Calculated properties

Compound, System, Functional, Remark, Result
the gas-phase reaction Ru(chd)(CO)2 + B(OH)(OSiH3)2 → RuH(OB(OSiH3)2)(chd)(CO)2, "second reactant: a molecular model of boron's hydroxyl; surface modeled: silica; chd: 1,3-cyclohexadiene", transition-state theory with Eckart tunneling on ωB97M-V//ωB97X-D3(BJ), not checked against measurements, "log10 per-collision reaction probability (HPL, 100 °C) -16.3; log10 per-collision reaction probability (HPL, 200 °C) -14.4; log10 per-collision reaction probability (HPL, 300 °C) -13.1; log10 per-collision reaction probability (HPL, 400 °C) -12.1"
substitutional Ti on the Al site at the Σ3 (112)[11̄0] symmetric tilt grain boundary of CsCl-type RuAl, 0.87 nm² per solute atom, RPBE, not checked against measurements, "free-surface minus interface segregation energy per solute atom (Rice-Wang, negative = embrittling), with the solute at its as-cleaved surface site 0.34 eV"
conversion of adsorbed Mo(NH)Br₂ to adsorbed Mo(HBr)NBr on Mo/N-terminated β-Mo₂N(001), -, harmonic transition-state theory on RPBE//rev-vdW-DF2, -, "log10(k_f/s⁻¹) at 200 °C -6.1; log10(k_f/s⁻¹) at 300 °C -2.5; log10(k_f/s⁻¹) at 400 °C 0.0; 300 °C reverse rate constant, log10(k/s⁻¹) 9.0"
amorphous InGaZnO₄ generated with a cooling rate of 270 K/ps, "O atom (bonded to 2 In and 1 Ga; to 3 In and 1 Ga without the defect; 2.55 Å from the defect) at an O vacancy holding two H (charge +2; as one H on metal and a hydroxyl; the missing O was bonded to 2 In and 1 Ga; nearest metals Ga at 1.8 Å, In at 2.4 Å, Zn at 2.9 Å, In at 3.0 Å and In at 3.7 Å)", r²SCAN, "not checked against measurements; a learned potential made the glass; without the cell's charged background, about 0.2 eV higher per unit of positive charge; with the core hole its sign may differ", "initial-state O 1s core-level shift (CLS) from the mean O binding energy in the defect-free film 0.33 eV; ΔE_B(O 1s, initial state) with respect to the same site in the defect-free cell -0.05 eV"
w-AlN, "P(N), isotropic average, with 1e20 neutral defects per cm³", PBEsol (partly with r2SCAN force constants) + T-matrix and Boltzmann transport, the same calculation in r2SCAN missed its lab check, relative reduction in κ_ph (300 K) 48 %; extra thermal resistivity at room temperature 2.9 m K/kW
bare monoclinic HfO2(001), surface O atom (bonded to 3 Hf; 1.7 Å below the surface's top heavy atom; one of 4 alike), r2SCAN on r2SCAN+rVV10 geometries, "the surface is metastable, as it has a lower form", "ground-state QTAIM charge of O -1.27 e; Bader atomic charge q(O) in the core-hole final state, hole charge counted -0.77 e"
HfF4(100), "ligand transfer F* + GeCl4 → Cl* + GeFCl3, which hands Cl to a top Hf atom (originally bonded to 6 F), 1.52 nm² cell", r2SCAN+rVV10, -, Cl-Hf separation at the saddle point (bond formed in the reaction) 2.54 Å; Ge-F separation at the saddle point (bond formed in the reaction) 2.08 Å; Ge-Cl separation at the saddle point (bond broken in the reaction) 2.44 Å; F-Hf separation at the saddle point (bond broken in the reaction) 2.04 Å; ν_imag of the transition state (lower bound) 61 cm^-1
gas-phase reaction SiH3(NSi2H6) → SiH(NSi2H6) + H2, NSi2H6: disilylamido, transition-state theory on CCSD(T)//PBE0-D3(BJ), not checked against measurements, decadic logarithm of k∞ in s⁻¹ at a temperature of 200 °C -15.0; decadic logarithm of k∞ in s⁻¹ at a temperature of 300 °C -9.9; decadic logarithm of k∞ in s⁻¹ at a temperature of 400 °C -6.3
aqueous cleavage of the Si-H bond of Si(SiH3)(PH2)(OH)-H (a cluster model of silicon with phosphorus) by OH⁻, "explicit solvation by 3 further H2O, 1 mol dm⁻³ etchant, by an associative mechanism", DLPNO-CCSD(T)/CBS//B3LYP-D4 plus ωB97M-V/SMD solvation, this method missed its lab check; the change with temperature is unreliable, log10 of the reaction rate per bond in 1/s from the Eyring equation at 80 °C with 1 M etchant 3.0
diamond cubic Si, "Beᵢ, spin-polarized, total moment 0 μB at charge state +2 and 1 μB at charge state +1", HISS, such values missed their lab check, vertical emission energy for radiative electron capture at charge state +2 0.78 eV; vertical photoionisation energy for electron release from charge state +1 0.94 eV; vertical emission energy for radiative hole capture at charge state +1 0.47 eV; vertical photoionisation energy for hole release from charge state +2 0.63 eV
clean (110) surface of molybdenum, "one impact of a neutral 15 eV Ar atom, normal incidence, aimed 0.1 Å from the topmost Mo atom, impact parameters 0.10 Å to top-layer Mo and 1.47 Å to Mo lying 2.1 Å below the top, slab temperature 0 K, depth measured from the topmost host atom (negative above it)", r2SCAN molecular dynamics, "one trajectory, not a mean", net potential-energy increase ΔE_p after 1.3 fs -0.03 eV; net potential-energy increase ΔE_p after 8.9 fs -0.03 eV; net potential-energy increase ΔE_p after 16.6 fs 0.08 eV; net potential-energy increase ΔE_p after 24.3 fs 1.11 eV; net potential-energy increase ΔE_p after 35 fs 11.45 eV; net potential-energy increase ΔE_p after 55.1 fs 4.73 eV
near-interface O dangling bond bonded to two Hf for a-HfO₂ on 1L-WSe₂, "1.2 Å into the amorphous HfO2 from interface 2, total charge 0, reaction: O-H → bare O + H on a nearby anion", HISS + transition-state theory with a kT/h prefactor, one path at one site in one model; may include a change elsewhere in the stack; not checked against measurements, base-10 logarithm of the zero-point-corrected forward rate in s⁻¹ at 125 °C 9.2; base-10 logarithm of the zero-point-corrected forward rate in s⁻¹ at 400 °C 11.0
single Ti-for-Ni substitution 1.6 Å under the mixed Ni–Si termination of NiSi(010), b < a < c setting, r2SCAN+rVV10 on rescaled rev-vdW-DF2 geometries, the same calculation in rev-vdW-DF2 missed its lab check on pure metals; a host atom moved far off its site, "Ti-for-Ni substitutional energy E_subst (reference states: pure solid Ti, pure ferromagnetic solid Ni) 0.47 eV; E_segr from a like site at 5.0 Å depth to this site (negative if exothermic) -1.04 eV"
third transition state in the aqueous cleavage of the Si-N bond of Si(OH)3-NH2 (a cluster model of silicon nitride) by F⁻, "2 further explicit waters, etchant at 1 mol/L, associative path; at this point: H transfer", B3LYP-D4/C-PCM, -, Si(central)–N(leaving) bond length 1.994 Å; magnitude of the imaginary frequency ν‡ 774 cm^-1
the aqueous cleavage of the Si-Si bond of SiF-Si under the dimer of a nine-atom cage cut from Si(100) and capped with H (a cluster model of silicon) by OH⁻, "3 further explicit waters, etchant at 1 mol/L, associative path", ωB97M-V/SMD//B3LYP-D4, this method missed its lab check, "ΔE_elec of the reactant complex vs. separated reactants -25.2 kJ/mol; relative electronic energy of TS1 (Si–O formation and H transfer, separated reactants set to zero) -18.7 kJ/mol; relative electronic energy of the first intermediate (adduct, separated reactants = 0) -101.0 kJ/mol; relative electronic energy of TS2 (Si–Si scission, separated reactants = 0) -70.0 kJ/mol; ΔE_el(separated reactants → IM2, bond broken and new group on the central atom) -81.1 kJ/mol; ΔE_el of the H-transfer transition state TS3 vs. separated reactants -59.0 kJ/mol"
one Ar atom on free-standing monolayer h-BN with a four-atom hole (one N and its three neighbours) whose 6 rim atoms are replaced by O, at the penetration transition state, r2SCAN+rVV10, -, distortion energy of the sheet 0.30 eV; total magnetization 0.00 μ_B